{"compound": "SiO₂ on polar 4H-SiC surfaces", "system": "added Sb atom (bonded to 3 C at 2.14 to 2.19 Å; 0.3 Å into the 4H-SiC from the interface at the Si face (0001) of 4H-SiC) at a Si dangling bond (backed by three C) with Sb in place of the Si (charge 0; 0.3 Å into the 4H-SiC from the interface at the Si face (0001) of 4H-SiC) in a stack", "method": "HSE06 ΔSCF", "remark": "atoms' shifts narrowly missed their lab check; one small model of the interface", "difference of the Sb 3d binding energy from that of gaseous SbH3 (the solid's counted from the valence band maximum of 4H-SiC, and the gas's from the vacuum level) [eV]": -8.47}